Simulation summary

CdAs2 [I4122], Li substituting for Cd, 1 in 8 by DFT (r2SCAN) -> cell parameter a 8.036 Å, c 4.692 Å, mean distance between the dopant and its 4 nearest neighbours 2.678 Å, lattice volume change on a per-atom basis -0.706 %
Co3Pd2 [P3m1] by hybrid DFT (HSE06) -> near-Fermi-level density of states (DOS, window half-width ≈ 0.4 eV) 0.372 states/eV per atom, spin polarisation near the Fermi level -39.10 %, max. atomic spin moment ms 2.369 μB
rhombohedral BaGa [R-3m], neutral O interstitial defect, calculated in a cell of 28 atoms by DFT (r2SCAN) (remark: doubtful: the moment doesn't fit the electron count, so bands are partly filled on this k-mesh) -> theoretical energy of the lowest unoccupied state relative to the highest occupied state 0.000 eV
BiGaSn, slab cut parallel to the (110) plane, ~12 Å thick, outermost Ga replaced by Zn by vdW-DF (remark: doubtful) -> near-Fermi-level density of states (DOS, window half-width ≈ 0.2 eV) 0.553 states/eV per atom